formula & theory & remark & result \\
\hline
MoO$_{2}$(100) (P4$_{2}$/mnm)/CaGa$_{4}$O$_{7}$(100) (C2/c) interface & r2SCAN+rVV10 & this method failed a lab check: work of separation & work of interfacial separation 1.83 J m⁻² \\
HfPd3 on Si(001) & r2SCAN meta-GGA & - & interface energy per unit area 0.72 J m⁻² \\
Nb$_{3}$In contact on diamond(111) & r2SCAN meta-GGA & - & interface energy per unit area 3.32 J m⁻² \\
crystalline MoTiN2 on amorphous HfO2 with 4.5 O/nm² between them & r2SCAN with HSE06 band edges & a learned potential made the glass; doubtful & p-type Schottky barrier 2.808 eV \\
BaO(100) (Fm$\bar{3}$m)/AlAs(110) (F$\bar{4}$3m) interface & r2SCAN+rVV10 & - & work of interfacial separation 0.98 J m⁻²; minimum interfacial distance 1.77 angstrom; interface dipole (ID) -3.07 eV \\
CuZn(110) coating on LiCl(001) (rock salt structure) & r2SCAN+rVV10 with HSE06 band edges & - & n-type Schottky barrier 4.34 eV \\
Ge/In0.25Ga0.75As0.625P0.375 on Ge(110) & HSE06 + spin-orbit coupling & this method failed a lab check: barrier for electrons & CBO (In$_{0.25}$Ga$_{0.75}$As$_{0.625}$P$_{0.375}$ relative to Ge) 0.024 eV \\
LiPd(10$\bar{1}$1) (P$\bar{6}$m2)/Sr$_{3}$SiO$_{5}$(110) (P4/ncc) & r2SCAN+rVV10 with HSE06 band edges & this method failed a lab check: a barrier's change between two metals on one substrate & n-type Schottky barrier 2.25 eV; p-type Schottky barrier 3.36 eV \\
Cu$_{2}$MgSiS$_{4}$(110) (Pmn2$_{1}$)/La$_{2}$GeI$_{2}$(0001) (R$\bar{3}$m) junction & r2SCAN+rVV10 with HSE06 band edges & - & VBO (Cu$_{2}$MgSiS$_{4}$ relative to La$_{2}$GeI$_{2}$) -0.16 eV; CBO (Cu$_{2}$MgSiS$_{4}$ relative to La$_{2}$GeI$_{2}$) 2.31 eV \\
SrMg$_{2}$Sb$_{2}$(10$\bar{1}$1) (P$\bar{3}$m1)/BaGeO$_{3}$(001) (P2$_{1}$2$_{1}$2$_{1}$) junction & r2SCAN+rVV10 with HSE06 band edges & - & VBO (SrMg$_{2}$Sb$_{2}$ relative to BaGeO$_{3}$) 4.48 eV; CBO (SrMg$_{2}$Sb$_{2}$ relative to BaGeO$_{3}$) 0.27 eV \\
PtSn contact on GaSb(100) & r2SCAN meta-GGA & - & interface energy per unit area 0.58 J m⁻² \\
CdSe0.75Te0.25/MgS0.4375Te0.5625 on CdS0.5Te0.5(001) & HSE06 + spin-orbit coupling & - & CBO (MgS$_{0.4375}$Te$_{0.5625}$ relative to CdSe$_{0.75}$Te$_{0.25}$) 1.378 eV; VBO (CdSe$_{0.75}$Te$_{0.25}$ relative to MgS$_{0.4375}$Te$_{0.5625}$) 0.322 eV; theoretical bandgap of CdSe$_{0.75}$Te$_{0.25}$ 1.178 eV; theoretical bandgap of MgS$_{0.4375}$Te$_{0.5625}$ 2.878 eV \\